Computed values

Formula & Case & Functional & Remark & Energy relative to the polar Pca21 film [meV per formula unit] \\
\hline
Sr-doped monoclinic ZrO2 (P21/c) with Sr on 6.25% of cation sites and charge-compensating vacancies on 3.12% of O sites & epitaxial constraint: polar phase (001), biaxial strain -2%, orientation of lowest energy for this phase, 1 SQS, Zr30Sr2O62 & GGA-PBEsol & not checked against measurements & -1.6 \\
Sn-doped monoclinic Hf0.5Zr0.5O2 (P21/c) with 6.25% of cation sites substituted & epitaxial constraint: polar phase (001), biaxial strain -2%, orientation of lowest energy for this phase, 1 SQS, Hf15Zr15Sn2O64 & DFT-LDA & not checked against measurements & -30.7 \\
non-polar orthorhombic HfO2 (space group Pbcn) doped with 6.25 cat.% Sc and charge-balanced by oxygen vacancies on 1.56% of oxygen sites & epitaxial constraint: polar phase (001), biaxial strain 0%, orientation of lowest energy for this phase, 1 SQS, Hf30Sc2O63 & r²SCAN & not checked against measurements & 54.8 \\
ZrO2 + 6.25 at.% La (cation basis), orthorhombic Pbca, antipolar, with 1.56% of O sites empty to balance the dopant charge & epitaxial constraint: polar phase (001), biaxial strain +1%, orientation of lowest energy for this phase, 1 SQS, Zr30La2O63 & GGA-PBEsol & not checked against measurements & -7.3 \\
tetragonal (P42/nmc) HfO2:Sr with Sr at a cation-site fraction of 6.25% and compensating V_O at an O-site fraction of 3.12% & epitaxial constraint: polar phase (001), biaxial strain 0%, orientation of lowest energy for this phase, 1 SQS, Hf30Sr2O62 & HSE06 on r²SCAN+rVV10 geometries & the same calculation in r2SCAN+rVV10 missed its lab check; the tetragonal cell is distorted, and is tetragonal only on average & -3.3 \\
Ba-doped polar orthorhombic Hf0.5Zr0.5O2 (Pca2₁) with Ba on 6.25% of cation sites and charge-compensating vacancies on 3.12% of O sites & epitaxial constraint: polar phase (001), biaxial strain 0%, orientation of lowest energy for this phase, 1 SQS, Hf15Zr15Ba2O62 & DFT-LDA & not checked against measurements & 0.0 \\
antipolar orthorhombic (Pbca) Hf0.5Zr0.5O2 with Ba on 3.12% of the cation sites and compensating vacancies on 1.56% of the O sites & clamped to the polar phase's (001) plane at 0% biaxial strain, in its own lowest orientation, one quasi-random Zr16Hf15BaO63 cell & HSE06 on r²SCAN+rVV10 geometries & not checked against measurements & -12.3 \\
antipolar orthorhombic Pbca HfO2 with 1.56% uncompensated O vacancies on the O sites & in-plane lattice fixed to that of the (001)-oriented polar phase under 0% biaxial strain, own lowest-energy orientation, Hf32O63 supercell & GGA-PBEsol & not checked against measurements & -16.9 \\